According to vdW-DF-cx, trigonal CdCl6O4Tb4 [P-3m1] (remark: 4f moments left out) has a net magnetic moment μ of 0.00 μB per atom.
According to r²SCAN, tetragonal GaGe3Si6 [I-4m2] has a net magnetic moment μ of 0.00 μB per atom.